DFT results

Crystal, Case, Theory, Remark, Result
Al(C₂H₅)F₂ on the mixed aluminum/rhodium-terminated RhAl (110) surface, -, optB88-vdW//rev-vdW-DF2, the same calculation in rev-vdW-DF2 missed its lab check on binding energies, "G_ads (harmonic), 10 Pa, 200 °C -0.63 eV; G_ads (harmonic), 10 Pa, 300 °C -0.35 eV; G_ads (harmonic), 10 Pa, 400 °C -0.07 eV"
otherwise uncovered (110) surface of GaAs, "reaction PH3(g) + CH3* → PH2* + CH4(g) (exchange with a surface group; the molecule's H atom bonds to the surface group's C atom, and the rest of the molecule stays on the surface) at a surface Ga atom, H* on an As next to the site, 1.35 nm² cell", rev-vdW-DF2//r²SCAN+rVV10, not checked against measurements, barrier height referenced to the adsorbed state 1.15 eV; energy of the transition state above the separated reactants 0.43 eV; ΔE‡_rev (adsorbed products) 1.31 eV